DFT results

A Hf atom (bonded to 5 O at 2.00 to 2.14 Å and 1 F at 2.06 Å; bonded to the added F; 3.1 Å into the amorphous HfO2 from the electrode's outer plane) at interstitial F (2.5 Å into the amorphous HfO2 from the electrode's outer plane) in a stack of amorphous HfO2 between TiN(001) electrodes with 5.2 more O per nm² was studied in r2SCAN ΔSCF (remark: atoms' shifts narrowly missed their lab check; one small model of the interface; the stack has a lower, rebuilt form; includes a wider rearrangement of the stack; atoms move off their sites; the oxide's binding energies are probably too high), where its difference of the Hf 4f binding energy from that of gaseous HfF4 (the solid's counted from the Fermi level, and the gas's from the vacuum level) equals -8.90 eV.